Formula, Space group, System, Method, Result
Hf3RhCo4Ir4, P2/m, -, PET-OMat-S (machine-learned potential), lowest optical phonon at the zone centre (negative if imaginary) 69.71 cm⁻¹
PdCuSn6 intermetallic, P-1, -, PET-OMat-S (machine-learned potential), lowest optical phonon at the zone centre (negative if imaginary) 27.89 cm⁻¹
FeCo2Rh intermetallic, Pnma, -, PET-OMat-S (machine-learned potential), lowest optical phonon at the zone centre (negative if imaginary) 73.74 cm⁻¹
CoIn2SiO6, R3, -, CHGNet 0.3.0 (machine-learned potential), lowest optical phonon at the zone centre (negative if imaginary) 100.7 cm⁻¹
C6H16ClIN2Zn, C2/c, 3 GPa, r²SCAN+D3(BJ), lowest optical phonon at the zone centre (negative if imaginary) 30.41 cm⁻¹
PdNiSn6, P-1, -, PBEsol, lowest optical phonon at the zone centre (negative if imaginary) 23.57 cm⁻¹
lead zirconium nitride PbZrN2, R-3m, -, vdW-DF3-opt2, lowest optical phonon at the zone centre (negative if imaginary) -72.65 cm⁻¹
NbNi4Co, F-43m, -, PBEsol, lowest optical phonon at the zone centre (negative if imaginary) 86.57 cm⁻¹
K5AgO2Po, P4/mmm, -, PBEsol, lowest optical phonon at the zone centre (negative if imaginary) 57.64 cm⁻¹; mean electronic relative permittivity 3.669; long-wavelength refractive index (mean over directions) 1.915
Ge6S5, C2/m, -, PET-OMat-S (machine-learned potential), lowest optical phonon at the zone centre (negative if imaginary) -113.8 cm⁻¹
RbAsI4O12, C2, -, MACE-MPA-0 (machine-learned potential), lowest optical phonon at the zone centre (negative if imaginary) 26.07 cm⁻¹
pyrite-type magnesium ditelluride, -, -, PBEsol, lowest optical phonon at the zone centre (negative if imaginary) 52.90 cm⁻¹; birefringence (extraordinary less ordinary index) 0.000
Sc2Rh4ZnAl, R-3m, -, PET-OMat-S (machine-learned potential), lowest optical phonon at the zone centre (negative if imaginary) 107.5 cm⁻¹
Mn3Fe7Ni2Pd2 intermetallic, P4mm, -, SevenNet-l3i5 (machine-learned potential), lowest optical phonon at the zone centre (negative if imaginary) 42.29 cm⁻¹
C5H5N3O, P-1, 6 GPa, HSE06+D3(BJ), lowest optical phonon at the zone centre (negative if imaginary) 69.77 cm⁻¹
C16H8N2, P-1, at 3 GPa, rVV10, lowest optical phonon at the zone centre (negative if imaginary) 80.91 cm⁻¹
Ni5Co2Pt4 intermetallic, Cm, -, EAM (force field), lowest optical phonon at the zone centre (negative if imaginary) 78.34 cm⁻¹
SrPd2GeP, I4mm, -, SevenNet-l3i5 (machine-learned potential), lowest optical phonon at the zone centre (negative if imaginary) 66.76 cm⁻¹
Zn4HgSeTe4, I4mm, -, PET-OMAD-S (machine-learned potential), lowest optical phonon at the zone centre (negative if imaginary) -48.95 cm⁻¹
VCr4Mo2 intermetallic, R-3m, -, MACE-MPA-0 (machine-learned potential), lowest optical phonon at the zone centre (negative if imaginary) 173.2 cm⁻¹
VWIr10 intermetallic, Imm2, -, PET-OMat-S (machine-learned potential), lowest optical phonon at the zone centre (negative if imaginary) 106.8 cm⁻¹
CsBiS2, R3m, -, PET-OMat-S (machine-learned potential), lowest optical phonon at the zone centre (negative if imaginary) 37.50 cm⁻¹
Fe8Cd intermetallic, I4/mmm, -, PET-OMat-S (machine-learned potential), lowest optical phonon at the zone centre (negative if imaginary) 82.12 cm⁻¹
Hf6RhIn2 intermetallic, P-62m, -, SevenNet-0 (machine-learned potential), lowest optical phonon at the zone centre (negative if imaginary) 40.74 cm⁻¹